Simulation summary

According to HISS, the C-for-Si substitution in the near-interface region of the SiO₂/4H-SiC(112̄0) stack (at a depth of 2.3 Å in the 4H-SiC from interface 1, site bound to 4 C) (remark: one site in one model; the same calculation in HSE06 missed its lab check) has a +1/0 trap level above the valence band edge of 4H-SiC of 0.00 eV.